Calculated properties

crystal & space group & case & theory & formation enthalpy [eV] \\
\hline
cubic Zr2Co6B & Fm-3m & Vac_B (q = 0) defect, supercell size: 36 atoms, reference: pure elements & PET-OMat-S (machine-learned potential) & 2.3 \\
rhombohedral Ca2AgO6At & R3 & Vac_Ag (q = 0) defect, supercell size: 40 atoms, reference: pure elements & DFT-PBEsol & 1.5 \\
monoclinic In5Al2As6Sb & Cm & In_Al (q = 0) defect (next to 4 As), supercell size: 28 atoms, reference: pure elements & SevenNet-l3i5 (machine-learned potential) & 0.5 \\
tetragonal Mn2FeSi & I4/mmm & Mn_Fe (q = 0) defect, supercell size: 32 atoms, reference: pure elements & PET-OMat-S (machine-learned potential) & 0.0 \\